DFT results

Crystal  System  Theory  Remark  Forward barrier Ea,fwd, referenced to the adsorbed reactant [eV]
the reaction (CH3)2NNH2* → N(CH3)2* + NH2* on Mo(110) precovered with 2.3 (Cp) per nm²  1.75 nm² cell  RPBE//rev-vdW-DF2  the reactant is unbound in this method, so this means little  0.32
reaction Ru(dmpd)2* → Ru(dmpd)* + dmpd* on Ru(0001) precovered with 0.6 dmpd per nm²  1.59 nm² cell, dmpd: 2,4-dimethylpentadienyl  optB88-vdW//rev-vdW-DF2  the same calculation in rev-vdW-DF2 missed its lab check on clean surfaces' barriers; the path may rise further; only an estimate, as no saddle converged  1.07